First-principles data

Compound, Symmetry, Functional, Energy of formation [eV per atom]
stillwellite-type LaSiBO5, P3121, r2SCAN meta-GGA, -3.25